First-principles data

Crystal & Space group & Method & Remark & Bulk modulus [GPa] \\
\hline
Sc3Bi2Te & C2/c, #15 & MACE-MPA-0 (machine-learned potential) & - & 59 \\
SrCaNiZn & R3m, #160 & DFT-PBEsol & - & 27 \\
SrRuZnP & P4/nmm, #129 & DFT-PBEsol & - & 59 \\
Ba2TaAs3 & Cmcm, #63 & PET-OMAD-S (machine-learned potential) & doubtful: it relaxed to a cell whose proportions differ from the given one's by over 8% & 47 \\